trigonal SrRuOsO6 in #149 by r2SCAN (remark: doubtful: the gap is so narrow that the bands may be crossed or inverted) -> theoretical E_gap 0.04 eV
rhombohedral Sc2Zr3Zn2(11-20) in #160, film thickness 9.5 Å by HSE06 -> theoretical E_gap 0.00 eV
rhombohedral ordered GeS0.4Se0.4Te0.2(11-20) in #160, film thickness 3.9 Å by LDA -> theoretical E_gap 1.00 eV
Lu4Te3S2O2 in C2 by HSE06 -> theoretical E_gap 1.68 eV
orthorhombic PtAu5Cu6 in #71 by HSE03 -> theoretical E_gap 0.00 eV
orthorhombic InAl2NP2(100) in #44, film thickness 5.6 Å by PBEsol -> theoretical E_gap 0.91 eV
Zr2Co2Al in P4/mbm, (100) surface, 13.7 Å film by HSE06 -> theoretical E_gap 0.00 eV
Zr4ZnCdO in P-1 by HSE06 -> theoretical E_gap 0.00 eV
ZrCo2P2, film, in (100) orientation,, slab thickness of about 7 Å, surface indexed in the ordered cell by HSE06 -> theoretical E_gap 0.00 eV
orthorhombic ordered K0.5Na0.5AgI2 in #23 by HSE06 -> theoretical E_gap 2.83 eV
ZrMo2SiC4 in P3m1 by HISS+SOC -> theoretical E_gap 0.00 eV
orthorhombic K2PdS2(010) in #36, film thickness 22.9 Å by HSE06 -> theoretical E_gap 1.32 eV